Simulation summary

Formula; Space group; Case; Method; Calculated smallest direct gap [eV]
CaSn2ZnO4; P4mm, No. 99; at 2 GPa; r²SCAN+rVV10; 1.995